First-principles data

Within r2SCAN+rVV10, an F atom (in C4F4; bonded to C, and to Hf of the surface) of reacted hexafluorobutadiene (split into C4F4 (on Hf and O) and 2 × F (on Hf)) on bare m-HfO2(001) surface (coverage 0.95 per nm²) (remark: the surface is metastable, as it has a lower form; other products may be lower) is found to have a bond length F-C of 1.55 Å, a bond length F-Hf (to the surface) of 2.31 Å and a height above the adsorbate-free surface's top heavy atom of 0.7 Å.